tetragonal P42/nmc Hf0.5Zr0.5O2 with Sn substituting 6.25% of the cations, clamped to the polar phase's (111) plane at 0% biaxial strain, in its own lowest orientation, one quasi-random Hf15Zr15Sn2O64 cell by r²SCAN+rVV10 (remark: not checked against measurements) -> mean optical permittivity 4.89
polar orthorhombic (Pca21) Hf0.5Zr0.5O2 with Ga on 12.5% of the cation sites and compensating vacancies on 3.12% of the O sites, stress-free, one quasi-random Hf14Zr14Ga4O62 cell by LDA (remark: not checked against measurements) -> mean optical permittivity 5.16
m-HfO2 (space group P21/c) with substitutional Nb at 6.25% of cation sites and N at 3.12% of anion sites, stress-free, one quasi-random Hf30Nb2O62N2 cell by HSE06 (remark: not checked against measurements) -> mean optical permittivity 4.45
polar orthorhombic (Pca21) ZrO2 with Ti on 25% of the cation sites, stress-free, one quasi-random Zr24Ti8O64 cell by r2SCAN (remark: not checked against measurements; the polar phase is strongly distorted; the cell is held, and may deform if free) -> mean optical permittivity 5.26
tetragonal (P42/nmc) HfO2 with uncompensated O vacancies on 1.56% of the O sites, clamped to the polar phase's (111) plane at 0% biaxial strain, in its own lowest orientation, Hf32O63 cell by PBEsol (remark: not checked against measurements) -> mean optical permittivity 5.35
monoclinic (P21/c) ZrO2 with Ni on 3.12% of the cation sites and compensating vacancies on 1.56% of the O sites, stress-free, one quasi-random Zr31NiO63 cell by HSE06 (remark: not checked against measurements) -> mean optical permittivity 4.48
P21/c monoclinic phase of ZrO2 with Ge dopants occupying 3.12% of cation sites, stress-free, one quasi-random Zr31GeO64 cell by r²SCAN+rVV10 (remark: not checked against measurements) -> mean optical permittivity 4.87
tetragonal (P42/nmc) HfO2 with Ca on 6.25% of the cation sites and compensating vacancies on 3.12% of the O sites, clamped to the polar phase's (001) plane at -2% biaxial strain, in its own lowest orientation, one quasi-random Hf30Ca2O62 cell by r²SCAN+rVV10 (remark: not checked against measurements; the tetragonal cell is distorted, and is tetragonal only on average) -> mean optical permittivity 4.64
vacancy-compensated Lu-doped HfO2 (monoclinic, P21/c) with 12.5% Lu on cation sites and 3.12% vacancies on O sites, stress-free, one quasi-random Hf28Lu4O62 cell by LDA (remark: not checked against measurements) -> mean optical permittivity 4.84
vacancy-compensated Co-doped HfO2 (monoclinic, P21/c) with 6.25% Co on cation sites and 3.12% vacancies on O sites, stress-free, one quasi-random Hf30Co2O62 cell by PBEsol (remark: not checked against measurements) -> mean optical permittivity 5.00
m-Hf0.5Zr0.5O2 (space group P21/c) with substitutional La at 3.12% of cation sites and F at 1.56% of anion sites, stress-free, one quasi-random Zr16Hf15LaO63F cell by r²SCAN+rVV10 (remark: not checked against measurements) -> mean optical permittivity 4.71
t-phase ZrO2 (space group P42/nmc) with 6.25 cation% Ba and 6.25 cation% Mo, stress-free, one quasi-random Zr28Ba2Mo2O64 cell by HSE06 (remark: not checked against measurements; the tetragonal cell is distorted, and is tetragonal only on average) -> mean optical permittivity 4.71
monoclinic (P21/c) Hf0.5Zr0.5O2 with Gd on 12.5% of the cation sites, Ce on 6.25% of the cation sites and compensating vacancies on 3.12% of the O sites, stress-free, one quasi-random Hf13Zr13Gd4Ce2O62 cell by PBEsol (remark: not checked against measurements) -> mean optical permittivity 5.14
vacancy-compensated Dy-doped ZrO2 (monoclinic, P21/c) with 18.8% Dy on cation sites and 4.69% vacancies on O sites, stress-free, one quasi-random Zr26Dy6O61 cell by PBEsol (remark: not checked against measurements) -> mean optical permittivity 5.03
Si-doped monoclinic HfO2 (P21/c) with 12.5% of the cations substituted and the dopants clustered on neighboring sites, stress-free, Hf28Si4O64 cell by r2SCAN (remark: not checked against measurements; the monoclinic phase is strongly distorted) -> mean optical permittivity 4.43
m-ZrO2 (space group P21/c) with substitutional La at 3.12% of cation sites and F at 1.56% of anion sites, stress-free, one quasi-random Zr31LaO63F cell by LDA (remark: not checked against measurements) -> mean optical permittivity 5.25
polar orthorhombic (Pca21) HfO2 with Sm on 6.25% of the cation sites and compensating vacancies on 1.56% of the O sites, stress-free, one quasi-random Hf30Sm2O63 cell by PBEsol (remark: not checked against measurements) -> mean optical permittivity 5.09
t-phase HfO2 (space group P42/nmc) with 12.5 cation% La and 12.5 cation% Ta, stress-free, one quasi-random Hf24La4Ta4O64 cell by PBEsol (remark: not checked against measurements; the tetragonal cell is distorted, and is tetragonal only on average) -> mean optical permittivity 5.21
vacancy-compensated Ca-doped Hf0.5Zr0.5O2 (monoclinic, P21/c) with 6.25% Ca on cation sites and 3.12% vacancies on O sites, stress-free, one quasi-random Hf15Zr15Ca2O62 cell by HSE06 (remark: not checked against measurements) -> mean optical permittivity 4.27
Sc-doped tetragonal (P42/nmc) Hf0.5Zr0.5O2 with Sc on 6.25% of cation sites and compensating vacancies on 1.56% of O sites, clamped to the polar phase's (111) plane at +2% biaxial strain, in its own lowest orientation, one quasi-random Hf15Zr15Sc2O63 cell by PBEsol (remark: not checked against measurements; the tetragonal cell is distorted, and is tetragonal only on average) -> mean optical permittivity 5.27
tetragonal (P42/nmc) HfO2 with Mg on 3.12% of the cation sites and compensating vacancies on 1.56% of the O sites, clamped to the polar phase's (111) plane at -1% biaxial strain, in its own lowest orientation, one quasi-random Hf31MgO63 cell by r2SCAN (remark: not checked against measurements; the tetragonal cell is distorted, and is tetragonal only on average) -> mean optical permittivity 4.66
Ga-doped tetragonal (P42/nmc) ZrO2 with Ga on 6.25% of cation sites and compensating vacancies on 1.56% of O sites, clamped to the polar phase's (111) plane at +3% biaxial strain, in its own lowest orientation, one quasi-random Zr30Ga2O63 cell by r2SCAN (remark: not checked against measurements; the tetragonal cell is distorted, and is tetragonal only on average) -> mean optical permittivity 4.91
polar orthorhombic (Pca21) HfO2 with W on 6.25% of the cation sites and compensating vacancies on 3.12% of the cation sites, stress-free, one quasi-random Hf29W2O64 cell by LDA (remark: not checked against measurements) -> mean optical permittivity 5.31
t-phase (P42/nmc) ZrO2 containing 12.5 at.% Y on a cation basis and compensating V_O on 3.12% of the O sites, with Y successively filling adjacent cation planes parallel to (001) of the polar phase, stress-free, Zr28Y4O62 cell by HSE06 (remark: the tetragonal cell is distorted, and is tetragonal only on average; the cell is held, and may deform if free) -> mean optical permittivity 4.57